[HSE06 on r2SCAN geometries] amorphous InGaZnO4 of low density (4.75 g/cm³), O atom (bonded to 3 In; to 3 In and 1 Zn without the defect; 2.72 Å from the defect) at an O vacancy holding one H (charge -1; as H on metal; the missing O was bonded to 1 In, 2 Ga and 1 Zn; nearest metals Ga at 1.9 Å, Ga at 2.2 Å, In at 2.3 Å, Ga at 2.9 Å and Zn at 3.0 Å) (remark: such values missed their lab check; a learned potential made the glass; metals trap two of the electrons, and in HSE06 such forms are almost never as stable as charge +1): quadrupole coupling C_Q of ¹⁷O = -2.92 MHz